Formula, Symmetry, Case, Theory, Remark, Result, experiment
PON, I-4m2, start: r²SCAN, G0W0 from r²SCAN, -, G0W0-corrected r2SCAN minimum direct band gap 7.84 eV; smallest vertical gap minus band gap by single-shot GW on r2SCAN orbitals 0.00 eV, -
LaMnSbO, P4/nmm, -, a test of r²SCAN's magnetic order (no splitting calculated), -, HSE06 mean altermagnetic band splitting 0.000 eV, -
β-FeSe, P4/nmm, no spin, DFT (r2SCAN), -, ρ 5.87 g/cm³; atomization energy per atom 3.63 eV/atom; electronic DOS g(EF) 0.639 per eV per atom, "FeSe (P4/nmm): density = 6.7 g/cm³ (300 K), cohesive energy = 707 kJ/mol (heats of formation)"
hcp Ru, P63/mmc, (10-10) surface, DFT (r2SCAN), -, surface energy 3.19 J/m², -
Rb2SiF6, Fm-3m, -, DFT (r2SCAN), -, volume 16.5 A^3/atom, -
NaFeZr2F11, C2/m, -, DFT (r2SCAN), -, ρ 3.62 g/cm³; energy relative to the most stable decomposition products 5 meV per atom; atomization energy per atom 5.38 eV/atom, -
Ni3InAlSe2, R-3m, -, DFT (r2SCAN), the magnetic order is undecided, net spin moment 0.06 μB/atom, -
MnFeO3, C2/m, -, DFT (r2SCAN), -, theoretical energy gap 0.91 eV, -
NiCl2, Fd-3m, -, r²SCAN+rVV10, -, ρ 3.68 g/cm³; energy relative to the most stable decomposition products -368 meV per atom; atomization energy per atom 3.64 eV/atom, "NiCl2 (R-3m): cohesive energy = 3.33 eV per atom; NiCl2 (hexagonal, R-3m): density = 3.55 g/cm³ (298 K)"
KEuS2, R-3m, -, r²SCAN+rVV10, -, ρ 3.94 g/cm³; energy relative to the most stable decomposition products 19 meV per atom; atomization energy per atom 4.24 eV/atom; electronic DOS g(EF) 0.66 per eV per atom, -
Be2(BO3)Cl, R-3c, -, hybrid DFT (HSE06), -, theoretical energy gap 7.41 eV, -
Ag2WSe4, I-4, -, r²SCAN+rVV10, -, enthalpy of formation -0.18 eV/atom, -
LuTiTaO6, Pna21, -, DFT (r2SCAN), -, enthalpy of formation -3.46 eV/atom, -
Cs2AgScF6, Fm-3m, -, PBE0, -, volume 18.6 A^3/atom, -
Sc3AsS3, Pc, -, DFT (r2SCAN), -, shear modulus 46 GPa; Young's modulus (Y) 113 GPa, -
MnNbS3, R32, -, HSE06+D3, -, maximum magnetic moment on an individual atom 4.24 Bohr magnetons; magnetization 0.00 T; energy advantage of parallel spin alignment over the best alternative arrangement -105 meV per magnetic atom, -
Cs2Mn3Cl8, C2/m, -, r²SCAN+U+rVV10, -, enthalpy of formation -1.84 eV/atom, -
YBiO2I2, P4mm, "gap: HSE06, wavelength: 775, thickness: 500", "an independent-particle absorption spectrum (r²SCAN, shifted to HSE06's gap)", -, Abbe number Vd 13.6, -
Na2ReCl6, R-3, -, r²SCAN+rVV10, -, volume 24.0 A^3/atom, -
Eu3(AsO4)2, R-3m, -, DFT (PBEsol), -, energy to promote an f electron to empty band states (Hubbard-I limit) 2.7 eV, -
NiInCl3, I4/mcm, -, r²SCAN+U+rVV10, -, maximum magnetic moment on an individual atom 1.63 Bohr magnetons; magnetization 0.00 T; energy advantage of parallel spin alignment over the best alternative arrangement -134 meV per magnetic atom, -
NaH2S2O7F, P-1, -, r²SCAN+rVV10, -, ρ 2.17 g/cm³; energy relative to the most stable decomposition products 16 meV per atom; atomization energy per atom 4.07 eV/atom, -
HfNiP, P-6m2, -, DFT (r2SCAN), -, enthalpy of formation -1.16 eV/atom, -
Cs4KBr5, Amm2, -, r²SCAN+rVV10, -, volume 38.1 A^3/atom, -